Relaxed structures from a DFT study of Mo on Si's site at the Si core of the Frank partial of vacancy type in SiC (P63mc)

They can include metastable forms and reference structures, such as a clean host or a free molecule. Learned potentials proposed many of the starting structures, and made any amorphous part.

The defect in the perfect supercell (C384MoSi383, charge -1, net moment 1 μB), relaxed in r2SCAN:
768
Lattice="15.992 -20.1532 0 15.992 20.1532 0 0 0 12.3107" pbc="T T T"
C 15.987 -18.238 0
Si 17.748 -17.652 -0.001
C 17.772 -15.74 0.001
Si 15.987 -15.13 0.001
C 10.659 -13.227 0
C 15.991 -13.231 0
C 21.324 -13.227 0
Si 14.215 -12.6 0
Si 19.545 -12.599 0
C 8.884 -10.702 0
C 14.215 -10.702 0
C 19.546 -10.702 0
Si 10.661 -10.079 0
Si 15.992 -10.081 0
Si 21.322 -10.08 0
C 10.662 -8.19 0
C 15.992 -8.19 0
C 21.322 -8.19 0
Si 7.109 -7.559 0
Si 12.439 -7.559 0
Si 17.769 -7.56 0
Si 23.099 -7.559 0
C 7.112 -5.665 0
C 12.44 -5.664 0
C 17.769 -5.665 0
C 23.098 -5.664 0
Si 5.335 -5.04 0
Si 10.664 -5.041 0
Si 15.993 -5.041 0
Si 21.322 -5.041 0
Si 26.652 -5.038 0
C 5.339 -3.153 0
C 10.666 -3.152 0
C 15.993 -3.152 0
C 21.32 -3.152 0
C 26.647 -3.15 -0.001
Si 3.557 -2.521 0
Si 8.889 -2.521 0
Si 14.216 -2.521 0
Si 19.544 -2.521 0
Si 24.872 -2.519 0
C 3.563 -0.625 0
C 8.892 -0.626 0
C 14.217 -0.626 0
C 19.542 -0.626 0
C 24.862 -0.625 0
Si 5.336 -0.004 0
Si 10.665 -0.002 0
Si 15.992 -0.002 0
Si 21.319 -0.002 0
Si 26.641 -0.003 0
C 5.337 1.887 0
C 10.665 1.887 0
C 15.992 1.887 0
C 21.32 1.887 0
C 26.647 1.887 -0.001
Si 7.11 2.517 0
Si 12.44 2.518 0
Si 17.769 2.519 0
Si 23.098 2.518 0
Si 28.43 2.519 0
C 7.111 4.413 0
C 12.44 4.413 0
C 17.768 4.413 0
C 23.097 4.413 0
C 28.427 4.416 0
Si 5.331 5.036 0
Si 10.662 5.037 0
Si 15.992 5.038 0
Si 21.322 5.037 0
Si 26.654 5.036 0
C 10.662 6.926 0
C 15.992 6.926 0
C 21.322 6.925 0
Si 8.884 7.556 0
Si 14.215 7.558 0
Si 19.546 7.557 0
Si 24.876 7.556 0
C 8.884 9.451 0
C 14.215 9.452 0
C 19.546 9.451 0
Si 10.661 10.075 0
Si 15.992 10.078 0
Si 21.323 10.074 0
C 10.66 11.962 0
C 15.992 11.965 0
C 21.325 11.96 0
Si 12.436 12.595 0
Si 17.766 12.603 0
C 12.434 14.486 0
C 17.766 14.499 0
Si 15.992 15.149 0
C 15.997 17.071 -0.001
Si 14.161 17.625 -0.001
Mo 15.922 19.894 0.011
Si 15.115 -17.653 1.526
C 15.094 -15.736 1.547
Si 13.327 -15.118 1.541
Si 18.655 -15.121 1.536
C 13.323 -13.225 1.539
C 18.658 -13.228 1.539
Si 11.549 -12.597 1.538
Si 16.879 -12.601 1.538
C 11.549 -10.701 1.539
C 16.881 -10.703 1.538
C 22.211 -10.702 1.539
Si 7.996 -10.079 1.539
Si 13.327 -10.08 1.538
Si 18.657 -10.081 1.539
C 7.997 -8.191 1.539
C 13.327 -8.19 1.539
C 18.657 -8.19 1.539
C 23.987 -8.19 1.539
Si 9.774 -7.559 1.539
Si 15.104 -7.56 1.538
Si 20.434 -7.56 1.539
Si 25.764 -7.558 1.539
C 9.776 -5.665 1.539
C 15.105 -5.665 1.539
C 20.433 -5.665 1.538
C 25.762 -5.664 1.539
Si 7.999 -5.04 1.539
Si 13.328 -5.041 1.539
Si 18.657 -5.041 1.538
Si 23.987 -5.04 1.539
C 2.689 -3.171 1.543
C 8.003 -3.152 1.539
C 13.329 -3.152 1.538
C 18.656 -3.152 1.538
C 23.983 -3.151 1.539
Si 6.225 -2.521 1.539
Si 11.553 -2.521 1.539
Si 16.88 -2.521 1.538
Si 22.208 -2.52 1.539
Si 27.532 -2.518 1.544
C 6.231 -0.626 1.54
C 11.554 -0.626 1.538
C 16.88 -0.626 1.538
C 22.203 -0.626 1.539
Si 8.002 -0.002 1.538
Si 13.329 -0.002 1.538
Si 18.656 -0.002 1.538
Si 23.981 -0.002 1.54
C 2.675 1.892 1.541
C 8.002 1.887 1.539
C 13.329 1.887 1.538
C 18.656 1.887 1.538
C 23.983 1.887 1.539
C 29.307 1.896 1.544
Si 4.445 2.519 1.538
Si 9.775 2.518 1.539
Si 15.104 2.519 1.538
Si 20.433 2.518 1.538
Si 25.763 2.517 1.539
C 4.446 4.415 1.539
C 9.775 4.413 1.539
C 15.104 4.413 1.538
C 20.433 4.413 1.538
C 25.762 4.414 1.539
Si 7.997 5.036 1.539
Si 13.327 5.037 1.538
Si 18.657 5.037 1.538
Si 23.988 5.036 1.539
C 7.997 6.925 1.539
C 13.327 6.926 1.538
C 18.657 6.926 1.538
C 23.986 6.926 1.539
Si 6.218 7.555 1.539
Si 11.55 7.557 1.538
Si 16.88 7.558 1.538
Si 22.211 7.556 1.539
C 11.55 9.451 1.538
C 16.88 9.452 1.538
C 22.211 9.45 1.539
Si 7.995 10.074 1.539
Si 13.327 10.077 1.539
Si 18.657 10.078 1.538
C 13.327 11.965 1.539
C 18.658 11.965 1.537
Si 15.104 12.602 1.536
Si 20.438 12.593 1.538
C 15.103 14.498 1.535
C 20.442 14.482 1.538
Si 13.319 15.109 1.544
Si 18.666 15.11 1.54
C 29.302 -3.17 1.55
C 27.496 -0.625 1.561
Si 2.702 0.006 1.567
Si 29.269 0.011 1.559
Si 16.911 17.633 1.584
C 1.006 -0.684 1.71
C 15.994 -18.261 3.084
Si 17.769 -17.638 3.074
C 17.768 -15.74 3.077
Si 15.987 -15.119 3.075
C 10.659 -13.226 3.078
C 15.992 -13.226 3.079
C 21.324 -13.228 3.078
Si 14.215 -12.598 3.077
Si 19.545 -12.599 3.077
C 8.884 -10.702 3.078
C 14.215 -10.701 3.078
C 19.546 -10.702 3.078
Si 10.662 -10.079 3.077
Si 15.992 -10.081 3.077
Si 21.322 -10.08 3.078
C 10.662 -8.19 3.078
C 15.992 -8.19 3.077
C 21.322 -8.19 3.077
Si 7.109 -7.559 3.078
Si 12.439 -7.559 3.077
Si 17.769 -7.56 3.077
Si 23.099 -7.559 3.077
C 7.112 -5.666 3.078
C 12.441 -5.664 3.078
C 17.769 -5.665 3.077
C 23.097 -5.665 3.078
Si 5.335 -5.041 3.077
Si 10.664 -5.041 3.078
Si 15.993 -5.041 3.077
Si 21.321 -5.041 3.077
Si 26.65 -5.041 3.079
C 5.343 -3.155 3.08
C 10.666 -3.152 3.078
C 15.993 -3.152 3.077
C 21.319 -3.152 3.078
C 26.644 -3.154 3.082
Si 3.566 -2.519 3.08
Si 8.889 -2.521 3.078
Si 14.217 -2.521 3.077
Si 19.544 -2.521 3.077
Si 24.87 -2.52 3.08
C 3.597 -0.628 3.097
C 8.893 -0.626 3.078
C 14.217 -0.626 3.077
C 19.542 -0.626 3.078
C 24.857 -0.626 3.085
C 30.208 -0.625 3.073
Si 0.016 0.008 3.097
Si 5.353 -0.002 3.087
Si 10.666 -0.002 3.077
Si 15.992 -0.002 3.077
Si 21.318 -0.002 3.078
Si 26.631 0 3.088
C 5.34 1.888 3.079
C 10.666 1.887 3.078
C 15.992 1.887 3.077
C 21.319 1.887 3.078
C 26.645 1.89 3.081
Si 7.111 2.518 3.078
Si 12.44 2.518 3.077
Si 17.768 2.519 3.077
Si 23.097 2.518 3.078
Si 28.427 2.523 3.078
C 7.111 4.414 3.078
C 12.44 4.413 3.077
C 17.768 4.413 3.077
C 23.097 4.414 3.078
C 28.424 4.418 3.081
Si 5.331 5.035 3.077
Si 10.662 5.037 3.077
Si 15.992 5.037 3.077
Si 21.322 5.037 3.077
Si 26.651 5.037 3.079
C 10.662 6.925 3.077
C 15.992 6.926 3.077
C 21.321 6.926 3.078
Si 8.884 7.556 3.077
Si 14.215 7.557 3.077
Si 19.545 7.558 3.077
Si 24.876 7.557 3.078
C 8.884 9.45 3.077
C 14.215 9.451 3.077
C 19.545 9.452 3.077
Si 10.66 10.074 3.077
Si 15.992 10.078 3.077
Si 21.323 10.075 3.078
C 10.659 11.961 3.078
C 15.991 11.965 3.076
C 21.324 11.962 3.078
Si 12.437 12.593 3.079
Si 17.77 12.597 3.078
C 12.433 14.482 3.081
C 17.77 14.487 3.078
Si 15.99 15.111 3.082
C 15.987 16.986 3.09
Si 14.217 17.634 3.071
Si 15.104 -17.634 4.615
C 15.1 -15.737 4.619
Si 13.325 -15.116 4.617
Si 18.655 -15.12 4.615
C 13.326 -13.226 4.617
C 18.658 -13.228 4.617
Si 11.55 -12.597 4.616
Si 16.88 -12.599 4.616
C 11.55 -10.701 4.616
C 16.881 -10.702 4.617
C 22.211 -10.703 4.616
Si 7.996 -10.078 4.617
Si 13.327 -10.079 4.616
Si 18.657 -10.08 4.616
C 7.997 -8.19 4.617
C 13.327 -8.19 4.616
C 18.657 -8.19 4.616
C 23.986 -8.191 4.616
Si 9.774 -7.559 4.617
Si 15.104 -7.56 4.616
Si 20.433 -7.56 4.616
Si 25.763 -7.559 4.617
C 9.777 -5.665 4.617
C 15.105 -5.664 4.616
C 20.433 -5.665 4.616
C 25.761 -5.666 4.617
Si 7.999 -5.04 4.617
Si 13.329 -5.041 4.616
Si 18.657 -5.041 4.616
Si 23.985 -5.041 4.617
C 2.668 -3.15 4.617
C 8.004 -3.153 4.617
C 13.33 -3.152 4.616
C 18.655 -3.152 4.616
C 23.981 -3.153 4.618
C 29.315 -3.152 4.615
Si 6.227 -2.52 4.617
Si 11.554 -2.521 4.616
Si 16.88 -2.521 4.616
Si 22.207 -2.521 4.617
Si 27.539 -2.52 4.616
C 0.89 -0.626 4.641
C 6.24 -0.626 4.622
C 11.556 -0.626 4.616
C 16.879 -0.626 4.616
C 22.201 -0.626 4.619
C 27.535 -0.625 4.617
Si 2.671 -0.006 4.618
Si 8.008 -0.002 4.619
Si 13.33 -0.002 4.616
Si 18.654 -0.002 4.616
Si 23.977 -0.001 4.62
Si 29.319 -0.001 4.614
C 2.669 1.885 4.616
C 8.003 1.887 4.617
C 13.329 1.887 4.616
C 18.655 1.887 4.616
C 23.981 1.888 4.618
C 29.315 1.889 4.616
Si 4.444 2.515 4.616
Si 9.777 2.518 4.617
Si 15.105 2.519 4.616
Si 20.432 2.519 4.616
Si 25.761 2.52 4.617
C 4.443 4.412 4.616
C 9.776 4.413 4.617
C 15.104 4.413 4.616
C 20.432 4.413 4.616
C 25.76 4.415 4.617
Si 7.997 5.036 4.617
Si 13.328 5.037 4.616
Si 18.657 5.038 4.616
Si 23.986 5.037 4.617
C 7.997 6.925 4.617
C 13.327 6.925 4.616
C 18.657 6.926 4.616
C 23.986 6.926 4.616
Si 6.218 7.555 4.617
Si 11.55 7.556 4.616
Si 16.88 7.558 4.616
Si 22.21 7.557 4.617
C 11.549 9.45 4.616
C 16.88 9.451 4.615
C 22.211 9.451 4.617
Si 7.995 10.074 4.616
Si 13.326 10.074 4.617
Si 18.657 10.076 4.616
C 13.325 11.96 4.617
C 18.658 11.963 4.617
Si 15.102 12.593 4.617
Si 20.435 12.596 4.616
C 15.1 14.483 4.618
C 20.436 14.489 4.616
Si 13.324 15.114 4.617
Si 18.657 15.117 4.616
Si 16.878 17.636 4.621
C 15.99 -18.263 6.155
Si 17.769 -17.639 6.155
C 17.769 -15.741 6.155
Si 15.99 -15.119 6.156
C 10.66 -13.226 6.155
C 15.992 -13.227 6.155
C 21.323 -13.229 6.155
Si 14.216 -12.598 6.155
Si 19.545 -12.599 6.155
C 8.884 -10.702 6.155
C 14.215 -10.701 6.155
C 19.546 -10.703 6.155
Si 10.662 -10.079 6.155
Si 15.993 -10.08 6.155
Si 21.322 -10.08 6.155
C 10.663 -8.19 6.155
C 15.992 -8.19 6.155
C 21.322 -8.191 6.155
Si 7.108 -7.558 6.155
Si 12.44 -7.559 6.155
Si 17.769 -7.56 6.155
Si 23.098 -7.56 6.155
C 7.11 -5.664 6.155
C 12.441 -5.665 6.155
C 17.769 -5.664 6.155
C 23.096 -5.666 6.155
Si 5.332 -5.038 6.155
Si 10.665 -5.041 6.155
Si 15.993 -5.041 6.155
Si 21.321 -5.041 6.155
Si 26.651 -5.04 6.155
C 5.337 -3.151 6.155
C 10.668 -3.152 6.155
C 15.993 -3.152 6.155
C 21.318 -3.152 6.155
C 26.648 -3.152 6.155
Si 3.557 -2.518 6.155
Si 8.892 -2.521 6.155
Si 14.217 -2.521 6.155
Si 19.543 -2.521 6.155
Si 24.873 -2.52 6.155
C 3.565 -0.626 6.155
C 8.899 -0.626 6.155
C 14.217 -0.626 6.155
C 19.539 -0.626 6.155
C 24.869 -0.625 6.155
C 30.204 -0.625 6.154
Si 0.001 -0.001 6.155
Si 5.339 -0.003 6.155
Si 10.669 -0.002 6.155
Si 15.992 -0.002 6.155
Si 21.315 -0.001 6.155
Si 26.65 -0.001 6.155
C 5.336 1.886 6.155
C 10.667 1.887 6.155
C 15.992 1.887 6.155
C 21.317 1.888 6.155
C 26.648 1.889 6.155
Si 7.11 2.517 6.155
Si 12.441 2.519 6.155
Si 17.768 2.519 6.155
Si 23.095 2.519 6.155
Si 28.429 2.518 6.155
C 7.11 4.413 6.155
C 12.44 4.413 6.155
C 17.768 4.413 6.155
C 23.095 4.414 6.155
C 28.426 4.415 6.155
Si 5.33 5.034 6.155
Si 10.663 5.037 6.155
Si 15.992 5.037 6.155
Si 21.321 5.037 6.155
Si 26.652 5.037 6.155
C 10.662 6.925 6.155
C 15.992 6.926 6.155
C 21.321 6.926 6.155
Si 8.884 7.556 6.155
Si 14.215 7.556 6.155
Si 19.545 7.557 6.155
Si 24.876 7.556 6.155
C 14.215 9.449 6.155
C 8.884 9.45 6.155
C 19.546 9.451 6.155
Si 10.661 10.074 6.155
Si 15.992 10.075 6.155
Si 21.323 10.076 6.155
C 10.66 11.962 6.155
C 15.992 11.961 6.155
C 21.324 11.964 6.155
Si 12.437 12.594 6.155
Si 17.769 12.596 6.155
C 12.435 14.487 6.155
C 17.769 14.489 6.155
Si 15.989 15.113 6.155
C 15.989 16.997 6.155
Si 14.213 17.633 6.155
Si 15.104 -17.634 7.696
C 15.1 -15.737 7.693
Si 13.325 -15.116 7.694
Si 18.655 -15.12 7.696
C 13.326 -13.226 7.694
C 18.658 -13.229 7.694
Si 11.55 -12.597 7.694
Si 16.88 -12.599 7.695
C 11.55 -10.701 7.694
C 16.881 -10.702 7.694
C 22.211 -10.703 7.694
Si 7.996 -10.078 7.694
Si 13.327 -10.079 7.694
Si 18.657 -10.08 7.694
C 7.997 -8.19 7.693
C 13.327 -8.19 7.694
C 18.657 -8.19 7.694
C 23.986 -8.191 7.694
Si 9.774 -7.559 7.694
Si 15.104 -7.56 7.694
Si 20.433 -7.56 7.694
Si 25.763 -7.559 7.693
C 9.777 -5.665 7.694
C 15.105 -5.664 7.694
C 20.433 -5.665 7.694
C 25.761 -5.666 7.693
Si 7.999 -5.04 7.694
Si 13.329 -5.041 7.694
Si 18.657 -5.041 7.694
Si 23.985 -5.041 7.693
C 2.668 -3.15 7.694
C 8.004 -3.153 7.693
C 13.33 -3.152 7.694
C 18.655 -3.152 7.694
C 23.981 -3.153 7.692
C 29.315 -3.152 7.694
Si 6.227 -2.52 7.693
Si 11.554 -2.521 7.694
Si 16.88 -2.521 7.694
Si 22.207 -2.521 7.693
Si 27.539 -2.52 7.693
C 0.89 -0.627 7.67
C 6.24 -0.626 7.688
C 11.556 -0.626 7.695
C 16.879 -0.626 7.694
C 22.201 -0.626 7.691
C 27.535 -0.625 7.692
Si 2.67 -0.006 7.693
Si 8.008 -0.002 7.691
Si 13.33 -0.002 7.694
Si 18.654 -0.002 7.694
Si 23.977 -0.001 7.69
Si 29.318 -0.002 7.695
C 2.668 1.885 7.694
C 8.003 1.887 7.693
C 13.329 1.887 7.694
C 18.655 1.887 7.694
C 23.981 1.888 7.692
C 29.315 1.889 7.693
Si 4.443 2.515 7.695
Si 9.776 2.518 7.694
Si 15.105 2.519 7.694
Si 20.432 2.519 7.694
Si 25.761 2.52 7.692
C 4.443 4.412 7.694
C 9.776 4.413 7.694
C 15.104 4.413 7.694
C 20.432 4.413 7.694
C 25.76 4.415 7.693
Si 7.997 5.036 7.694
Si 13.328 5.037 7.694
Si 18.657 5.038 7.694
Si 23.986 5.037 7.694
C 7.997 6.925 7.694
C 13.327 6.925 7.694
C 18.657 6.926 7.694
C 23.986 6.926 7.694
Si 6.218 7.555 7.694
Si 11.55 7.556 7.694
Si 16.88 7.558 7.694
Si 22.21 7.557 7.694
C 11.549 9.45 7.694
C 16.88 9.451 7.695
C 22.211 9.451 7.693
Si 7.995 10.074 7.694
Si 13.326 10.074 7.693
Si 18.657 10.076 7.694
C 13.325 11.96 7.693
C 18.658 11.963 7.694
Si 15.102 12.594 7.693
Si 20.435 12.596 7.694
C 15.1 14.483 7.692
C 20.436 14.489 7.694
Si 13.324 15.114 7.693
Si 18.657 15.117 7.695
Si 16.878 17.636 7.69
C 15.993 -18.262 9.227
Si 17.768 -17.639 9.236
C 17.768 -15.74 9.234
Si 15.987 -15.12 9.236
C 10.659 -13.226 9.233
C 15.992 -13.227 9.232
C 21.324 -13.228 9.232
Si 14.215 -12.598 9.234
Si 19.545 -12.599 9.233
C 8.884 -10.702 9.232
C 14.215 -10.702 9.233
C 19.546 -10.703 9.233
Si 10.662 -10.079 9.233
Si 15.992 -10.081 9.233
Si 21.322 -10.08 9.233
C 10.662 -8.19 9.233
C 15.992 -8.19 9.233
C 21.322 -8.19 9.233
Si 7.109 -7.559 9.232
Si 12.439 -7.559 9.233
Si 17.769 -7.56 9.233
Si 23.099 -7.559 9.233
C 7.112 -5.666 9.232
C 12.441 -5.664 9.233
C 17.769 -5.665 9.233
C 23.097 -5.665 9.233
Si 5.335 -5.041 9.233
Si 10.664 -5.041 9.233
Si 15.993 -5.041 9.233
Si 21.321 -5.041 9.233
Si 26.65 -5.041 9.23
C 5.343 -3.155 9.231
C 10.666 -3.152 9.233
C 15.993 -3.152 9.233
C 21.319 -3.152 9.232
C 26.643 -3.154 9.228
Si 3.566 -2.519 9.231
Si 8.889 -2.521 9.233
Si 14.217 -2.521 9.233
Si 19.544 -2.521 9.233
Si 24.87 -2.52 9.229
C 3.596 -0.628 9.214
C 8.893 -0.626 9.233
C 14.217 -0.626 9.233
C 19.542 -0.626 9.232
C 24.856 -0.626 9.225
C 30.207 -0.625 9.235
Si 0.017 0.007 9.214
Si 5.352 -0.002 9.224
Si 10.666 -0.002 9.233
Si 15.992 -0.002 9.233
Si 21.318 -0.002 9.232
Si 26.63 0 9.221
C 5.34 1.888 9.232
C 10.666 1.887 9.233
C 15.992 1.887 9.233
C 21.319 1.887 9.232
C 26.645 1.89 9.228
Si 7.111 2.518 9.232
Si 12.44 2.518 9.233
Si 17.768 2.519 9.233
Si 23.097 2.518 9.232
Si 28.427 2.523 9.232
C 7.111 4.413 9.232
C 12.44 4.413 9.233
C 17.768 4.413 9.233
C 23.097 4.414 9.233
C 28.424 4.418 9.229
Si 5.33 5.035 9.233
Si 10.662 5.037 9.233
Si 15.992 5.037 9.233
Si 21.322 5.037 9.233
Si 26.651 5.037 9.232
C 10.662 6.925 9.233
C 15.992 6.926 9.233
C 21.321 6.926 9.233
Si 8.884 7.556 9.233
Si 14.215 7.557 9.233
Si 19.545 7.558 9.233
Si 24.876 7.557 9.233
C 8.884 9.45 9.233
C 14.215 9.451 9.233
C 19.545 9.452 9.233
Si 10.66 10.074 9.233
Si 15.992 10.078 9.233
Si 21.323 10.075 9.232
C 10.659 11.961 9.232
C 15.991 11.965 9.234
C 21.324 11.962 9.232
Si 12.437 12.593 9.231
Si 17.769 12.597 9.232
C 12.433 14.482 9.228
C 17.77 14.487 9.232
Si 15.989 15.112 9.228
C 15.987 16.987 9.22
Si 14.216 17.634 9.238
C 1.001 -0.681 10.606
C 27.495 -0.626 10.748
Si 2.697 0.006 10.743
Si 29.267 0.011 10.749
Si 16.911 17.635 10.727
Si 15.116 -17.652 10.785
C 15.095 -15.737 10.765
Si 13.327 -15.118 10.77
Si 18.654 -15.121 10.775
C 13.323 -13.225 10.771
C 18.658 -13.228 10.771
Si 11.549 -12.597 10.772
Si 16.879 -12.601 10.773
C 11.549 -10.701 10.772
C 16.88 -10.703 10.772
C 22.211 -10.702 10.771
Si 7.996 -10.079 10.771
Si 13.327 -10.08 10.772
Si 18.657 -10.081 10.772
C 7.997 -8.191 10.771
C 13.327 -8.19 10.772
C 18.657 -8.19 10.772
C 23.987 -8.19 10.771
Si 9.774 -7.559 10.771
Si 15.104 -7.56 10.772
Si 20.434 -7.56 10.772
Si 25.764 -7.558 10.771
C 9.776 -5.665 10.771
C 15.105 -5.665 10.772
C 20.433 -5.665 10.772
C 25.762 -5.664 10.771
Si 7.999 -5.04 10.771
Si 13.328 -5.041 10.772
Si 18.657 -5.041 10.772
Si 23.987 -5.04 10.771
C 2.688 -3.169 10.768
C 8.003 -3.152 10.771
C 13.329 -3.152 10.772
C 18.656 -3.152 10.772
C 23.983 -3.151 10.771
C 29.302 -3.17 10.759
Si 6.224 -2.521 10.771
Si 11.553 -2.521 10.772
Si 16.88 -2.521 10.772
Si 22.208 -2.52 10.771
Si 27.532 -2.519 10.765
C 6.231 -0.626 10.771
C 11.554 -0.626 10.772
C 16.88 -0.626 10.772
C 22.203 -0.626 10.771
Si 8.002 -0.002 10.772
Si 13.329 -0.002 10.772
Si 18.656 -0.002 10.772
Si 23.981 -0.002 10.77
C 2.675 1.892 10.769
C 8.002 1.887 10.771
C 13.329 1.887 10.772
C 18.656 1.887 10.772
C 23.983 1.887 10.771
C 29.308 1.896 10.766
Si 4.444 2.519 10.772
Si 9.775 2.518 10.772
Si 15.104 2.519 10.772
Si 20.433 2.518 10.771
Si 25.763 2.517 10.771
C 4.446 4.415 10.772
C 9.775 4.413 10.772
C 15.104 4.413 10.772
C 20.433 4.413 10.772
C 25.762 4.414 10.771
Si 7.997 5.036 10.772
Si 13.327 5.037 10.772
Si 18.657 5.037 10.772
Si 23.988 5.036 10.772
C 7.997 6.925 10.772
C 13.327 6.926 10.772
C 18.657 6.926 10.772
C 23.986 6.925 10.771
Si 6.218 7.555 10.772
Si 11.55 7.557 10.772
Si 16.88 7.558 10.772
Si 22.211 7.556 10.771
C 11.55 9.451 10.771
C 16.88 9.452 10.772
C 22.211 9.45 10.771
Si 7.995 10.074 10.771
Si 13.327 10.077 10.771
Si 18.657 10.078 10.772
C 13.327 11.965 10.771
C 18.658 11.966 10.773
Si 15.104 12.602 10.774
Si 20.437 12.593 10.772
C 15.103 14.499 10.775
C 20.442 14.482 10.772
Si 13.319 15.109 10.766
Si 18.666 15.11 10.77
C 29.954 -0.693 12.308
